Simulation summary

GFN1-xTB (tight binding) gives BeTe in F-43m a volume of 21.4 Å³/atom.